DFT results

- RuBeSi in Fdd2: r2SCAN with the gap of HSE06, with independent particles largest principal refractive index at 1550 nm 4.48
- AgZnGaS3 in Cm: r2SCAN with the gap of HSE06, with independent particles largest principal refractive index at 1550 nm 2.44